Simulation summary

the gas-phase dissociative ionization e⁻ + GeF3Br → GeF2Br⁺ + F + 2 e⁻ by r²SCAN-D4//ωB97X-D3(BJ) (remark: not checked against measurements) -> thermodynamic energy threshold E$_{thr}$ at 0 K 14.35 eV
gas-phase dissociative ionization e⁻ + Hnacnac → CH3NC(CH3)CHCCH3⁺ (rearranged) + NHMe + 2 e⁻, parent molecule: N,N'-dimethyl-2,4-pentanediimine (enamine) by B2GP-PLYP-D3(BJ)//ωB97X-D3(BJ) (remark: this method's mean absolute error is over its lab check's limit) -> thermodynamic energy threshold E$_{thr}$ at 0 K 9.46 eV
reaction CFBrI$_{2}$(g) + e⁻ → CBrI$_{2}$⁻(g) + F(g) by r²SCAN-D4//ωB97X-D3(BJ) (remark: not checked against measurements) -> thermodynamic energy threshold E$_{thr}$ at 0 K 1.82 eV
the gas-phase dissociative ionization e⁻ + iPrOH → CH3CH(CH2)OH⁺ (rearranged) + H + 2 e⁻, parent molecule: isopropanol by CCSD(T)//ωB97X-D3(BJ) -> thermodynamic energy threshold E$_{thr}$ at 0 K 10.16 eV
gas-phase dissociative ionization e⁻ + tBuCl → CH3CClCH3⁺ + CH3 + 2 e⁻, parent molecule: tert-butyl chloride by PBE0-D3(BJ)//ωB97X-D3(BJ) -> thermodynamic energy threshold E$_{thr}$ at 0 K 10.73 eV
gas-phase dissociative ionization e⁻ + AlMe(iBu) → Al(iBu) + CH3⁺ + 2 e⁻ by CCSD(T)//ωB97X-D3(BJ) (remark: not checked against measurements) -> thermodynamic energy threshold E$_{thr}$ at 0 K 11.70 eV
the gas-phase dissociative electron attachment e⁻ + ZrF(NH2) → ZrF⁻ + NH2 by PBE0-D3(BJ)//ωB97X-D3(BJ) (remark: not checked against measurements; a ground state's spin is unsure) -> thermodynamic energy threshold E$_{thr}$ at 0 K 3.46 eV
gas-phase dissociative electron attachment e⁻ + AlCl(NMe3) → Al(NMe3) + Cl⁻ by PBE0-D3(BJ)//ωB97X-D3(BJ) (remark: not checked against measurements) -> thermodynamic energy threshold E$_{thr}$ at 0 K 1.53 eV
N⁺ + S⁻ ion-pair channel in gas-phase electron–NS collisions by r²SCAN-D4//ωB97X-D3(BJ) (remark: not checked against measurements) -> thermodynamic energy threshold E$_{thr}$ at 0 K 17.49 eV
gas-phase ion-pair formation e⁻ + WCl5(SMe2) → WCl5⁻ + Me2S⁺ + e⁻ by ωB97M-V//ωB97X-D3(BJ) (remark: not checked against measurements) -> thermodynamic energy threshold E$_{thr}$ at 0 K 5.96 eV
gas-phase dissociative electron attachment e⁻ + Zr(MeCp)Me(OMe) → Zr(MeCp)(OMe)⁻ + CH3 by r²SCAN-D4//ωB97X-D3(BJ) (remark: not checked against measurements; a ground state's spin is unsure) -> thermodynamic energy threshold E$_{thr}$ at 0 K 2.43 eV
gas-phase dissociative ionization e⁻ + Ru(Me-amd)2(CO)2 → Ru(Me-amd)(CO)2 + Me-amd⁺ (rearranged) + 2 e⁻, Me-amd: N,N'-dimethylacetamidinato by PBE0-D3(BJ)//ωB97X-D3(BJ) (remark: not checked against measurements) -> thermodynamic energy threshold E$_{thr}$ at 0 K 11.16 eV
the gas-phase dissociative ionization e⁻ + SnCl2(thf) → SnCl(thf) + Cl⁺ + 2 e⁻, thf: tetrahydrofuran by ωB97M-V//ωB97X-D3(BJ) (remark: not checked against measurements) -> thermodynamic energy threshold E$_{thr}$ at 0 K 17.13 eV
gas-phase ion-pair formation e⁻ + AlH2(iPr) → AlH2⁻ + iPr⁺ + e⁻ by B2GP-PLYP-D3(BJ)//ωB97X-D3(BJ) (remark: not checked against measurements) -> thermodynamic energy threshold E$_{thr}$ at 0 K 9.37 eV
the gas-phase dissociative ionization e⁻ + SiF(OH)3 → SiF(OH)2⁺ + OH + 2 e⁻ by r²SCAN-D4//ωB97X-D3(BJ) (remark: not checked against measurements) -> thermodynamic energy threshold E$_{thr}$ at 0 K 13.19 eV
dissociative electron capture by gaseous SbHCl$_{2}$ to give SbHCl + Cl⁻ by ωB97M-V//ωB97X-D3(BJ) (remark: not checked against measurements) -> thermodynamic energy threshold E$_{thr}$ at 0 K -0.31 eV
gas-phase dissociative electron attachment e⁻ + Ir(Me-amd)(C2H4)2 → Ir(C2H4)2 + Me-amd⁻, Me-amd: N,N'-dimethylacetamidinato by PBE0-D3(BJ)//ωB97X-D3(BJ) (remark: not checked against measurements) -> thermodynamic energy threshold E$_{thr}$ at 0 K 1.86 eV
electron-impact ion-pair formation from gas-phase IF$_{7}$ giving IF$_{6}$⁺ and F⁻ by CCSD(T)//ωB97X-D3(BJ) (remark: not checked against measurements) -> thermodynamic energy threshold E$_{thr}$ at 0 K 8.52 eV
the gas-phase ion-pair formation e⁻ + WCl(OH) → W(OH)⁺ + Cl⁻ + e⁻ by r²SCAN-D4//ωB97X-D3(BJ) (remark: not checked against measurements; a ground state's spin is unsure) -> thermodynamic energy threshold E$_{thr}$ at 0 K 8.32 eV
electron-impact ion-pair formation from gas-phase MoFCl$_{4}$ giving MoFCl$_{3}$⁺ and Cl⁻ by PBE0-D3(BJ)//ωB97X-D3(BJ) (remark: not checked against measurements) -> thermodynamic energy threshold E$_{thr}$ at 0 K 7.53 eV
gas-phase Y(OH)⁺ production via e⁻ + Y(OH)$_{2}$ → Y(OH)⁺ + OH + 2e⁻ by ωB97M-V//ωB97X-D3(BJ) (remark: not checked against measurements) -> thermodynamic energy threshold E$_{thr}$ at 0 K 11.04 eV
gas-phase dissociative ionization e⁻ + n-C3F7 → CF3CF2CF⁺ (rearranged) + F + 2 e⁻, parent molecule: heptafluoropropyl radical by PBE0-D3(BJ)//ωB97X-D3(BJ) (remark: not checked against measurements) -> thermodynamic energy threshold E$_{thr}$ at 0 K 13.61 eV
gas-phase dissociative electron attachment e⁻ + InMe(SMe) → InMe + SMe⁻ by B2GP-PLYP-D3(BJ)//ωB97X-D3(BJ) (remark: not checked against measurements) -> thermodynamic energy threshold E$_{thr}$ at 0 K -0.18 eV
the gas-phase dissociative electron attachment e⁻ + EtCpH → C6H7 (SMILES [CH2]C1=CC=CC1) + CH3⁻, parent molecule: 1-ethylcyclopentadiene by PBE0-D3(BJ)//ωB97X-D3(BJ) (remark: not checked against measurements) -> thermodynamic energy threshold E$_{thr}$ at 0 K 2.88 eV